DFT results

## Cd₃CoO₅ (P4/nmm, #129)
r2SCAN+U results
net moment: 0.00 μB/atom

## Cs₃BaI₅ (R3̄c, #167)
DFT-r2SCAN results
density: 3.82 g/cm³
energy above competing phases: 68 meV/atom
cohesive energy: 2.97 eV/atom

## IrCuGe₄ (I4/mcm, #140)
DFT-r2SCAN results
energy of formation: 0.09 eV/atom

## CsSc5S8 (C2/m)
DFT-HSE06 results
theoretical band gap: 2.54 eV

## Ag4SiSe4 (P-43m)
DFT-r2SCAN results
net moment: 0.00 μB/atom

## B2 nickel monosilicide
DFT-r2SCAN results
net moment: 0.00 μB/atom

## Ta₅Ni₂Ge₃ (Cmc2₁, #36)
DFT-r2SCAN results
net moment: 0.00 μB/atom

## BaSrThO₄ (Cmc2₁, #36)
DFT-HSE06 results
theoretical least direct gap: 4.58 eV

## Ca5Mn2O7 (P-1)
r2SCAN+U results
largest atomic moment: 4.32 μB
magnetisation: 0.00 T
lead of parallel spins over the best other order: -8 meV per magnetic atom

## Ag₂Co₂SnSe₅ (C2, #5)
DFT-r2SCAN results
volume: 24.7 Å³/atom

## LiScTi₂O₆ (Pmc2₁, #26)
DFT-HSE06 results
bulk modulus in HSE06: 180 GPa
shear modulus in HSE06: 94 GPa
Young's modulus in HSE06: 240 GPa

## Ba2ZrS4 (I4/mmm)
r2SCAN+rVV10 results
volume: 27.7 Å³/atom